DFT results

With GGA-PBEsol, we obtain for V₃C in Pnma, #62 a lowest optical-branch frequency at the BZ center (negative for an imaginary mode) of 145.1 1/cm.

With GGA-PBEsol, we obtain for CaLaS₂ in P4/mmm, #123 a lowest optical-branch frequency at the BZ center (negative for an imaginary mode) of 110.1 1/cm.

With rVV10, we obtain for ordered ZrS₁.₇₅Se₀.₂₅ in Cm, #8 a lowest optical-branch frequency at the BZ center (negative for an imaginary mode) of 61.28 1/cm.

With SevenNet-l3i5 (machine-learned potential), we obtain for Ba₂Pt in R3̄m, #166 a lowest optical-branch frequency at the BZ center (negative for an imaginary mode) of 60.89 1/cm.

Calculations on IrCu₈ in I4/mmm, #139 with PET-OMAD-S (machine-learned potential) yield a lowest optical-branch frequency at the BZ center (negative for an imaginary mode) of 116.7 1/cm.

Calculations on ZrPtGa₂ in Pnma, #62 with MACE-MPA-0 (machine-learned potential) yield a lowest optical-branch frequency at the BZ center (negative for an imaginary mode) of 61.16 1/cm.

Calculations on Ag2BiSbSe4 in Imma with PET-MAD-S 1.6 (machine-learned potential) yield a lowest optical-branch frequency at the BZ center (negative for an imaginary mode) of 31.33 1/cm.

With PET-OMat-S (machine-learned potential), we obtain for Co2In3 in P-3m1 a lowest optical-branch frequency at the BZ center (negative for an imaginary mode) of 107.0 1/cm.

Calculations on CdSn₂S₃ in Imm2, #44 with r²SCAN+rVV10 yield a lowest optical-branch frequency at the BZ center (negative for an imaginary mode) of 43.70 1/cm.

With PET-OMat-S (machine-learned potential), we obtain for Sc₃RhCo₂Ge₃ in Amm2, #38 a lowest optical-branch frequency at the BZ center (negative for an imaginary mode) of 85.91 1/cm.

Calculations on Ba₂SrGa in P4/mmm, #123 with GGA-PBEsol yield a lowest optical-branch frequency at the BZ center (negative for an imaginary mode) of 47.67 1/cm.

With GGA-PBEsol, we obtain for NiAu₆Cu₅ in Immm, #71 a lowest optical-branch frequency at the BZ center (negative for an imaginary mode) of 68.22 1/cm.

With MACE-MPA-0 (machine-learned potential), we obtain for YAuO₂ in R3̄m, #166 a lowest optical-branch frequency at the BZ center (negative for an imaginary mode) of 88.00 1/cm.

Calculations on Fr₅AuBr₄ in I4/mmm, #139 with GGA-PBEsol yield a lowest optical-branch frequency at the BZ center (negative for an imaginary mode) of 10.81 1/cm.

Calculations on ZrPt₂S₆ in C2/m, #12 with SevenNet-l3i5+D3(BJ) (machine-learned potential) yield a lowest optical-branch frequency at the BZ center (negative for an imaginary mode) of 30.86 1/cm.

Calculations on CuInSn₂ in P4/mmm, #123 with PET-OMat-S (machine-learned potential) yield a lowest optical-branch frequency at the BZ center (negative for an imaginary mode) of 35.19 1/cm.

With GGA-PBEsol, we obtain for Ag₃PTe₄ in Pmn2₁, #31 a lowest optical-branch frequency at the BZ center (negative for an imaginary mode) of 20.14 1/cm.

With MACE-MPA-0 (machine-learned potential), we obtain for Mg₂IrSi₂ in P4/mbm, #127 a lowest optical-branch frequency at the BZ center (negative for an imaginary mode) of -56.57 1/cm.

Calculations on Nb2VSi2 in P4/mbm with GGA-PBEsol yield a lowest optical-branch frequency at the BZ center (negative for an imaginary mode) of 105.6 1/cm.

With MACE-MPA-0 (machine-learned potential), we obtain for HfCoAl2 in Cmcm a lowest optical-branch frequency at the BZ center (negative for an imaginary mode) of 103.9 1/cm.

With MACE-MPA-0 (machine-learned potential), we obtain for Ta5Pt in Cmmm a lowest optical-branch frequency at the BZ center (negative for an imaginary mode) of 73.08 1/cm.

With GGA-PBEsol, we obtain for MnIr₂Al₃ in P4/mmm, #123 a lowest optical-branch frequency at the BZ center (negative for an imaginary mode) of 98.99 1/cm.

Calculations on SrPdAuSi₂ in I4̄m2, #119 with GGA-PBEsol yield a lowest optical-branch frequency at the BZ center (negative for an imaginary mode) of 69.20 1/cm.

With GGA-PBEsol, we obtain for Rh₅Zn in P4/mmm, #123 a lowest optical-branch frequency at the BZ center (negative for an imaginary mode) of 91.11 1/cm.